HfZr3S4Se4 in P3m1; r2SCAN+D3(BJ); computed band gap 0.90 eV
In7P2As4Sb in R3m, under an applied pressure of 4 GPa; LDA; computed band gap 0.00 eV